DFT results

* ordered Ge$_{0.5}$Si$_{0.5}$O$_2$ [I4$_1$md, no. 109], (110) face, d$_{slab}$ = 8.6 Å: DFT (PBEsol) electron affinity 5.57 eV
* GaAlPAs [Pm, no. 6]: AM05 (remark: doubtful: it includes the strain energy of another functional's geometry) energy of mixing from Al2PAs and Ga2PAs in the Pmn21 structure 4.616 meV/atom
* MoZrS$_4$ [P$\bar{6}$m2, no. 187], neutral Zr-on-Mo antisite (Zr$_{Mo}$), 24-atom supercell: DFT (PBE) (remark: doubtful: the average over energy may be far from the value at the Fermi level itself, and can even change the other way) density of states within about 0.4 eV of the Fermi level 0.381 states/eV per atom
* PtCo$_6$Fe [P4/mmm, no. 123], neutral Pt vacancy (V$_{Pt}$), pure-element reservoirs, 32-atom supercell: SevenNet-0 (machine-learned potential) formation energy 1.46 eV